Simulation summary

When monoclinic CrIBr2 (space group #5) (spin-paired calculation) is calculated with DFT (LDA) (remark: doubtful: it includes the strain energy of another functional's geometry), the energy difference ΔE relative to the ferromagnetically initialised solution is 1175 meV per Cr atom.